First-principles data

PtCo₂Zr₅ (space group I4/mcm, tetragonal) by r²SCAN => Bader volume averaged over Zr sites 15.9 Å³, Bader volume averaged over Co sites 19.4 Å³, Bader volume averaged over Pt sites 29.8 Å³